## 0.5 ML O/Mo(110) in the (2×1) phase with O in threefold hollows, reaction WF6 → WF5* + F* (dissociative adsorption), 1.12 nm² slab cell
r2SCAN+rVV10 results
remark: not checked against measurements; other bonds change too
reaction energy from separated reactants to product: -1.77 eV

## surface reaction CH3CH2CH2C_ads → CH2CH2CH2C_ads + H_ads on single-crystal Ru(0001)
rev-vdW-DF2 results
remark: not checked against measurements
reaction energy E_rxn, non-interacting separate adsorbates: -0.31 eV

## W (110), bare, reaction Hf(NMe2)4 → Hf(NMe2)3* + NMe2* (Hf(NMe2)4 = tetrakis(dimethylamido)hafnium) at a full inhibitor layer of chlorotrimethylsilane (bound by SiMe3Cl → SiC3H9* + Cl*; 2.0 per nm²), lateral cell area: 1.48 nm²
r2SCAN+rVV10 results
remark: not checked against measurements; a product has no bond to the surface, and might desorb; the inhibitors move aside, over an unknown barrier
ΔE_r for forming the adsorbed products from the non-interacting reactants: -1.06 eV

## CH2CH(a) → C2H2(a) + H(a) step on the C49-TiSi2(021) slab terminated by Si (bulk cell with a < c < b)
RPBE//rev-vdW-DF2 results
remark: not checked against measurements
reaction energy E_rxn, non-interacting separate adsorbates: 0.23 eV

## amorphous SiO2 surface with a Si-CH3 density of 4.1 nm⁻², reaction BuSH → SBu* + H* (by S-H scission, opening one of the surface's Si-O bonds; BuSH = butanethiol), lateral cell area: 1.45 nm²
r2SCAN+rVV10 results
remark: not checked against measurements; may include the release of crowding strain; one patch of a glass that a learned potential made; the slab may have a lower form
ΔE_r for forming the adsorbed products from the non-interacting reactants: -0.23 eV

## ring opening of adsorbed cyclo[CCH(O)CH2CH2CCHCHCH] to CCHCHCHCCH2CH2CHO* on Rh(111)
RPBE//rev-vdW-DF2 results
remark: not checked against measurements
reaction energy E_rxn, non-interacting separate adsorbates: -0.02 eV

## hydroxylated bixbyite In2O3(111) surface with a bridging OH density of 3.4 nm⁻², reaction O-H* + O-Sn(NMe2)3* → (O)2Sn(NMe2)2* + HNMe2 (later ligand exchange; following O-H* + Sn(NMe2)4 → O-Sn(NMe2)3* + HNMe2; the grafted Sn is bonded to one O of the surface), 1.78 nm² slab cell
RPBE//r2SCAN+rVV10 results
remark: not checked against measurements
overall reaction energy to separated products, best site found: 0.89 eV
ΔE_r to the adsorbed product state, prior to desorption: 0.63 eV

## otherwise clean Si(001)-2×1 with one P atom in the nearest top site of the same kind that isn't bonded to the site, reaction SiH2* → SiH* + H* (decomposition of an adsorbed fragment; the group's H moves to a surface Si atom that is bonded to its site) bridging neighbouring atoms of two dimers in one row (Si and Si), 2.36 nm² slab cell
rev-vdW-DF2//r2SCAN+rVV10 results
remark: not checked against measurements; a structure isn't fully relaxed
energy of the products relative to the reactants: 0.13 eV